Calculated properties

BaLa4Ag5 (P4/mmm) by r2SCAN => unscreened plasma energy of free electrons 3.97 eV, least unscreened plasma energy over polarisations 3.03 eV, lowest plasmon 10.14 eV, plasmonic quality −ε1/ε2 at 633 nm 0.12, sunlight absorbed by an opaque piece 43 %, daylight through a 10 nm film 38 %
PtMg2Ge (P6_3/mmc, No. 194) by r2SCAN => unscreened plasma energy of free electrons 4.09 eV, least unscreened plasma energy over polarisations 2.20 eV, lowest plasmon 15.05 eV, sunlight absorbed by an opaque piece 49 %, daylight through a 10 nm film 24 %, width of hyperbolic range 0.00 eV